{"compound": "La4Bi3Te", "space_group": "Pmmm", "method": "PET-OMAD-S (machine-learned potential)", "energy relative to the I4/mmm order [meV/atom]": 2.880}
{"compound": "Ni7Pd2", "space_group": "P-62m", "method": "DFT (LDA)", "net moment [μB per atom]": 0.55}